Simulation summary

According to r2SCAN, intermetallic Ba₇Ga₂Bi₆ (R3) has a magnetic moment of 0.00 μB per atom.
According to PBE, Fe₂MoO₆ (iron molybdenum oxide) (I4/mmm) has a density of 1.89 g/cm³ and a cohesive energy of 5.45 eV/atom.
According to linear response in PBEsol, Sr2Ca (P-3m1) has an electron-phonon coupling λ of 0.26.
At the r2SCAN level, TlCrF₄ (thallium chromium fluoride) (P4/mmm) shows a largest atomic moment of 2.36 μB, a magnetisation of 0.00 T and a lead of parallel spins over the best other order of -43.6 meV per magnetic atom.
According to r2SCAN+rVV10, K₃Fe₅S₉ (potassium iron sulfide) (P3̄m1) has a volume of 20.6 Å³ per atom.
At the PBE level, LaCuI (P-3m1) shows a volume of 33.7 Å³ per atom.
At the r2SCAN+rVV10 level, B₇Se₂ (C2) shows a formation energy of -0.10 eV per atom.
According to r2SCAN, NiPb2Bi4 (I4/mmm) has a density of 9.17 g/cm³, an energy above competing phases of 60 meV/atom, a cohesive energy of 2.71 eV/atom and a states at Fermi level of 0.23 per eV per atom.
At the r2SCAN+rVV10 level, CsMn₄AsTe₃ (C2/m) shows a formation energy of -0.68 eV per atom.
At the r2SCAN level, LiThFeH₅ (lithium thorium iron hydride) (C222₁) shows a volume of 9.7 Å³ per atom.
According to r2SCAN, LiNbNi2Sb2 (I-42d) has a magnetic moment of 0.00 μB per atom.
According to r2SCAN, intermetallic K₄Au₅Sn (C2/m) (NM calculation) has a formation energy of -0.34 eV per atom.